Calculated properties

MnBaSb₂ in I4/mmm, #139 (-0.5% biaxial strain parallel to (001)) was studied in PET-OMat-S (machine-learned potential), where its energy relative to the unstrained structure equals 0.213 meV/atom and its average of the two in-plane principal stresses (tension taken as positive) equals -0.213 GPa.